ωB97M-V/SMD//B3LYP-D4 run on aqueous etch step in which OH⁻ breaks the Si-O bond of the Al-silicate cluster SiF3-OAl(OH)2(H2O), associative pathway, 3 additional explicit waters, etchant concentration 1 mol/L (remark: this method missed its lab check; no saddle was found, so a constrained structure stands in for it; includes the metal's uptake of water; the metal may hold too few waters; forms with a further bridge, which can be much lower, were left out) finished: ΔG(isolated reactants → Si–O cleavage TS4) at 25 °C = -38.6 kJ mol⁻¹
ωB97M-V/SMD//B3LYP-D4 run on acid attack by aqueous H3O⁺ on the silicon nitride model cluster SiF3-N(SiH3)2 with hydrolysis of its Si–N bond, associative pathway, 6 additional explicit waters, etchant concentration 1 mol/L (remark: this method missed its lab check; probably too high, as the hydronium must stay beside the bond) finished: ΔG(isolated reactants → Si–N cleavage TS4) at 25 °C = 19.6 kJ mol⁻¹, Gibbs energy ΔG of the post-reactive complex relative to the reactants at infinite separation (25 °C) = -7.3 kJ mol⁻¹
PBE0-D3(BJ)/SMD//B3LYP-D4 run on the aqueous cleavage of the Ge-N bond of GeF3-NH2 (a cluster model of the oxidised surface of a nitride of Ge) by HF, 3 further explicit waters, etchant at 1 mol/L, associative path (remark: this method missed its lab check) finished: Gibbs free energy of TS4 relative to the separated reactants (Ge-N cleavage, 3 H transfers) at 25 °C = -0.5 kJ mol⁻¹, Gibbs energy ΔG of the post-reactive complex relative to the reactants at infinite separation (25 °C) = -84.2 kJ mol⁻¹
ωB97M-V/C-PCM//B3LYP-D4 run on H3PO4-facilitated rupture of the Si–N linkage Si(NH2)2-NH by H2O in a cyclic Si(NH2)2NH(SiH2NH)3 cluster model of silicon nitride under aqueous conditions, associative pathway, 3 additional explicit waters, etchant concentration 1 mol/L (remark: this method missed its lab check; in ωB97M-V/SMD it lies below a neighboring minimum, so is no barrier from that side) finished: relative Gibbs energy of TS4 (hydrogen transfer, 25 °C, separated reactants taken as zero) = -15.3 kJ mol⁻¹
r2SCAN-D4/SMD//B3LYP-D4 run on HF2⁻ attack on a Si(OH)F2-GeH3 cluster representing SiGe with Si–Ge bond rupture in aqueous medium, associative pathway, 3 additional explicit waters, etchant concentration 1 mol/L (remark: this method missed its lab check; in ωB97M-V/SMD it lies below a neighboring minimum, so is no barrier from that side) finished: relative Gibbs energy of TS4 (hydrogen transfer, 25 °C, separated reactants taken as zero) = -10.0 kJ mol⁻¹, Gibbs free energy of TS5 (H transfer) relative to the separated reactants at 25 °C = -16.3 kJ mol⁻¹
ωB97M-V/C-PCM//B3LYP-D4 run on SiF3-OAl(OH)3⁻ Si-O bond cleaved by HF in water (cluster model of Al silicate), associative pathway, 3 additional explicit waters, etchant concentration 1 mol/L (remark: this method missed its lab check; in ωB97M-V/SMD it lies below a neighboring minimum, so is no barrier from that side; includes the metal's uptake of water; the metal may hold too few waters; forms with a further bridge, which can be much lower, were left out) finished: relative Gibbs energy of TS4 (hydrogen transfer, 25 °C, separated reactants taken as zero) = -12.8 kJ mol⁻¹
r2SCAN-D4/SMD//B3LYP-D4 run on silicon nitride wet-etch step in which H2O cleaves the Si-N bond of the model cluster SiF3-N(SiH3)2 in aqueous solution, 6 additional explicit water molecules, pure water, associative mechanism (remark: this method missed its lab check) finished: ΔG(isolated reactants → Si–N cleavage TS4) at 25 °C = 5.8 kJ mol⁻¹, Gibbs energy ΔG of the post-reactive complex relative to the reactants at infinite separation (25 °C) = -26.8 kJ mol⁻¹
LC-ωPBE-D3(BJ)/SMD//B3LYP-D4 run on aqueous reaction of HF with SiF3–N(SiH3)2 (a molecular model of silicon nitride) to cleave the Si–N linkage, associative pathway, 4 additional explicit waters, etchant concentration 1 mol/L (remark: this method missed its lab check) finished: ΔG(isolated reactants → Si–N cleavage TS4) at 25 °C = -14.6 kJ mol⁻¹, Gibbs energy ΔG of the post-reactive complex relative to the reactants at infinite separation (25 °C) = -27.5 kJ mol⁻¹
PBE0-D3(BJ)/SMD//B3LYP-D4 run on the aqueous cleavage of the Ge-O bond of GeF3-OSi(OH)3 (a cluster model of a silicate of Ge) by H3PO4, 3 further explicit waters, etchant at 1 mol/L, associative path (remark: this method missed its lab check; in ωB97M-V/SMD it lies below a neighboring minimum, so is no barrier from that side) finished: relative Gibbs energy of TS4 (hydrogen transfer, 25 °C, separated reactants taken as zero) = -37.9 kJ mol⁻¹, Gibbs free energy of TS5 (H transfer) relative to the separated reactants at 25 °C = -32.3 kJ mol⁻¹
PBE0-D3(BJ)/SMD//B3LYP-D4 run on hydrolysis of the Si–O bond in SiF3-OSn(OH)3 (tin silicate cluster model) by water in aqueous solution, 3 additional explicit water molecules, pure water, associative mechanism (remark: this method missed its lab check; no saddle was found, so a constrained structure stands in for it; includes the metal's uptake of water; the metal may hold too few waters; forms with a further bridge, which can be much lower, were left out) finished: ΔG(isolated reactants → Si–O cleavage TS4) at 25 °C = -10.8 kJ mol⁻¹
ωB97M-V/SMD//B3LYP-D4 run on the aqueous cleavage of the Al-O bond of Al(OH)2(H2O)-OSi(OH)3 (a cluster model of a silicate of Al) by H2O2 (keeping its O-O bond), 3 further explicit waters, etchant at 1 mol/L, a path on which the metal first binds the new group (remark: this method missed its lab check; includes the metal's uptake of water; the metal may hold too few waters; forms with a further bridge, which can be much lower, were left out) finished: ΔG(isolated reactants → Al–O cleavage TS4) at 25 °C = 40.0 kJ mol⁻¹
ωB97M-V/C-PCM//B3LYP-D4 run on neutral Si–O bond hydrolysis in SiF3–OSi(OH)3 (SiO2 cluster model) in water, 4 additional explicit water molecules, pure water, associative mechanism (remark: this method missed its lab check) finished: ΔG(isolated reactants → Si–O cleavage TS4) at 25 °C = 40.8 kJ mol⁻¹, Gibbs energy ΔG of the post-reactive complex relative to the reactants at infinite separation (25 °C) = 32.4 kJ mol⁻¹